Task: estimate the DFT (r2SCAN) result for diffusion of W along the Cu(111)–β-Si₃N₄(0001) coincidence boundary (coincidence-site match of 9:1 surface cells, θ = 0°, Si₃N₄ strain -0.3%, -0.3%) (remark: this method missed its lab check; an idealized interface).
Answer: Em of the W–vacancy complex on Cu sites, ∥ [1̄01] 1.48 eV and Em of the W–vacancy complex on Cu sites, ∥ [12̄1] 1.48 eV